At the rev-vdW-DF2 level, TiCo₂Al₂ [I4/mmm, no. 139] shows a density of electronic states g(E) within roughly 0.4 eV on either side of the Fermi level of 1.028 states/eV per atom, a spin polarization near the Fermi level of -32.44 % and a largest local magnetic moment (spin contribution) of 1.299 μB.